Simulation summary

| Formula | Symmetry | Case | Method | Result | observed |
|---|---|---|---|---|---|
| As1 Be3 V2 | P6$_{3}$/mmc, no. 194 | - | r2SCAN | shear modulus 141 GPa; Young's modulus 332 GPa | - |
| Be1 C1 O3 | Ama2, no. 40 | - | PBE0 | computed least direct gap 8.84 eV; density 2.21 g/cm³; energy above competing phases 12 meV/atom | - |
| L10 CoNi | - | - | PBE | energy of formation 0.0 eV/atom | - |
| C3 Ca1 Pt6 | P-6m2, no. 187 | - | r2SCAN | net moment 0.0 μB/atom | - |
| Li1 Mn3 O6 | Cm, no. 8 | - | r2SCAN | volume 10 Å³/atom | - |
| F7 Li1 Mn2 Ni1 | P-1, no. 2 | - | r²SCAN+U | computed least direct gap 3.53 eV | - |
| Y2H5Cl | R3m | - | r²SCAN+D4 | volume 12 Å³/atom | - |
| Co1 P1 Re1 | Pnma, no. 62 | spin polarization neglected | r2SCAN | volume 12 Å³/atom | - |
| Mn1 Mo6 Re1 | I4/mmm, no. 139 | - | a learned potential, on a structure that the potential relaxed and DFT didn't | volume by a learned potential, on a structure that it relaxed and DFT didn't 15.09 Å³ per atom; formation energy by a learned potential, on a structure that it relaxed and DFT didn't 0.069 eV per atom; energy above rivals by a learned potential, on a structure that it relaxed and DFT didn't 74 meV per atom | - |
| HfWC2 | P63/mmc | - | PBE | density 14.21 g/cm³; cohesive energy 8.15 eV/atom; states at Fermi level 0.03 per eV per atom | - |
| Mo2 Ti3 Zr1 | Cmmm, no. 65 | - | r2SCAN | volume 17 Å³/atom | - |
| Cl1 Cu1 Se2 | P2$_{1}$/c, no. 14 | - | r²SCAN+D4 | density 4.52 g/cm³; energy above competing phases -28 meV/atom | - |
| Ni1 S6 Ta2 | C2/m, no. 12 | - | HSE06 | computed least direct gap 0.81 eV | - |
| SrIr2SiAs | P4/nmm | - | r2SCAN | bulk modulus 95 GPa | - |
| Tm2WOs3 | P63/mmc | no spin | PBE | density 16.62 g/cm³; states at Fermi level 1.01 per eV per atom | - |
| Ca3 Li1 Mg1 | R-3m, no. 166 | - | r²SCAN+rVV10 | energy of formation 0.0 eV/atom | - |
| Cd1 Mg3 S4 | P-43m, no. 215 | - | HSEsol | computed band gap 3.7 eV | - |
| Cd2 Lu1 O6 Ta1 | R-3, no. 148 | - | r²SCANh | computed band gap 4.0 eV | - |
| K2YGaTe4 | I-4 | - | r2SCAN | density 3.78 g/cm³; energy above competing phases 180 meV/atom; cohesive energy 3.30 eV/atom | - |
| InCrO3 | R3c | - | HSE06 | narrowing of the HSE06 gap on aligning the spins 0.14 eV; HSE06 gap with parallel spins 3.27 eV | - |
| Ir1 Pt1 Si1 | F-43m, no. 216 | - | PBE | net moment 0.0 μB/atom | - |
| Ca2 Li2 O4 Sr1 | R-3m, no. 166 | - | r2SCAN | energy of formation -2.7 eV/atom | - |
| Cr1 F3 | Fd-3m, no. 227 | - | r²SCAN+U | density 2.75 g/cm³; energy above competing phases 19 meV/atom | Cr1 F3 (rhombohedral, R-3c): density = 3.8 g/cm³ |
| Al1 Cr1 Si1 | P3$_{2}$12, no. 153 | - | r2SCAN | volume 13 Å³/atom | - |